Simulation summary

crystal & symmetry & functional & remark & magnetic moment [μB per atom] \\
\hline
ScHBrCl & P6_3mc, no. 186 & r2SCAN+rVV10 & - & 0.00 \\
zinc-blende BP & F-43m & hybrid DFT (HSE06) & - & 0.00 \\
BaCuGe & P63/mmc & DFT-PBE & - & 0.00 \\
MgVO3 & Cm, no. 8 & DFT (r2SCAN) & - & 0.00 \\
Tm3ScO6 & R-3, no. 148 & DFT-PBE & 4f moments left out & 0.00 \\
KPtSb & P-6m2, no. 187 & DFT (r2SCAN) & - & 0.00 \\
KB2F7 & Pca21 & DFT (r2SCAN) & - & 0.00 \\
Pb3I5Cl & P-1 & DFT-PBE & - & 0.00 \\
Sc9Cl11 & Amm2, no. 38 & DFT (r2SCAN) & - & 0.02 \\
MgVO2 & R-3m & DFT-PBE & - & 0.75 \\
Mn(OH)3·H2O & P21 & r2SCAN+U+rVV10 & - & 0.40 \\
Na5Hg2 & C2/c & DFT-PBE & - & 0.00 \\
Ti2CoCu3In2 & Pn-3m, no. 224 & DFT (r2SCAN) & - & 0.00 \\
NaLiB2O4 & P21/c & r2SCAN+rVV10 & - & 0.00 \\
U2N2Se & P-3m1, no. 164 & DFT (r2SCAN) & - & 0.00 \\
Ba2ScPaO6 & Fm-3m, no. 225 & DFT-PBE & - & 0.00 \\
BiIrSe & P2_13, no. 198 & r2SCAN+D4 & - & 0.00 \\
Zn2PtO4 & Imma & DFT-PBE & - & 0.00 \\
NiPd3O6 & Immm, no. 71 & r2SCAN+U & the magnetic order is undecided & 0.10 \\
ScNi4B2 & Cmmm, no. 65 & DFT (r2SCAN) & - & 0.00 \\
LiScSe2 & Cmmm, no. 65 & r2SCAN+rVV10 & - & 0.00 \\
MgCo6P4 & I4/mmm, no. 139 & DFT (r2SCAN) & - & 0.00 \\
CuZnMnO4 & Imma, no. 74 & DFT (r2SCAN) & - & 0.29 \\
Li3V5O8 & R-3m, no. 166 & DFT (r2SCAN) & the magnetic order is undecided & 0.10 \\
Sr8Mn2As2O7 & R-3m & DFT (r2SCAN) & - & 0.00 \\
Nb3N & R-3c, no. 167 & DFT (r2SCAN) & - & 0.00 \\
KAs2F7 & Imm2, no. 44 & r2SCAN+rVV10 & - & 0.00 \\
K2Li2Mg3H10 & I4/mmm, no. 139 & DFT (r2SCAN) & - & 0.00 \\
KGeBr3 & Imma, no. 74 & r2SCAN+rVV10 & - & 0.00 \\
BaNi3O6 & C2/m & DFT (r2SCAN) & - & 0.00 \\
Mn15Ni8Si6 & Fm-3m, no. 225 & r2SCAN+rVV10 & the magnetic order is undecided & 1.65 \\
PbGeF8 & P4_2/m, no. 84 & DFT (r2SCAN) & - & 0.00 \\